{"formula": "HfO2", "sg": "Pca21", "case": "W on Hf's site, charge +1, spin 1/2, about C1 symmetry, nucleus: Hf with 7 O at 2.03 to 2.26 Å, 3.47 Å from the atom with the most spin", "xc": "r2SCAN on HSE06 geometries", "remark": "hardly checked against measurements for such a metal; the electron may be partly the host's own; the isotropic part lacks core polarization", "isotropic ¹⁷⁷Hf hyperfine coupling a [MHz]": 13.2, "axial ¹⁷⁷Hf hyperfine coupling b (A∥ = a + 2b) [MHz]": 0.30}
{"formula": "densified vitreous SiO2", "case": "reaction Si-O + HCl → Si-Cl + H-O of one molecule with one Si-O bond, pristine network before the molecule arrives, at one representative 1.63 Å bond from the attacked Si in its SiO4 unit to the leaving O, which bridges 2 Si at 124°", "xc": "r2SCAN+rVV10", "remark": "the glass is a bond-switching model", "Bader charge of the attacked Si [e]": 3.24, "Bader charge of the leaving O [e]": -1.63}